Formula; Space group; System; Functional; Remark; Result
HfPdSn; P63mc; -; hybrid DFT (HSE06); -; density of states within about 0.4 eV of the Fermi level 0.185 states/eV per atom
BaAsF (001) surface; Cmcm, #63; 6.5 Å thick film; hybrid DFT (HSE06); doubtful: this k-mesh is coarse for a metal; electron affinity 2.92 eV
Ni5Ru2Ge2Si2; P3m1, #156; neutral Ni monovacancy (next to 3 Ge, 5 Ni, 3 Ru and 3 Si), 33 atoms per supercell; AM05; -; density of states within about 0.4 eV of the Fermi level 0.624 states/eV per atom
tetragonal perovskite cesium strontium chloride (100) surface; -; 15.5 Å thick film; hybrid DFT (HSE06); -; calculated band gap 5.93 eV